{"formula": "monoclinic Cs₅AgF₆ (cesium silver fluoride)", "sg": "C2/m", "xc": "DFT-r2SCAN", "shortest Ag–F distance [Å]": 2.19, "shortest Cs–F distance [Å]": 2.89}
{"formula": "orthorhombic Sr-Mg-Ga compound Sr₃Mg₃Ga₈", "sg": "Immm", "xc": "DFT-r2SCAN", "d_NN(Ga–Ga) [Å]": 2.66, "shortest Mg–Ga distance [Å]": 2.78, "d_NN(Mg–Mg) [Å]": 3.06, "shortest Sr–Ga distance [Å]": 3.20}
{"formula": "C22H20CdN6O10", "sg": "P-1", "xc": "r2SCAN+rVV10", "shortest Cd–N distance [Å]": 2.25}
{"formula": "Bi2ZnVO6", "sg": "P4mm", "xc": "r2SCAN+U", "shortest V–O distance [Å]": 1.69, "shortest Zn–O distance [Å]": 1.88, "shortest Bi–O distance [Å]": 2.28}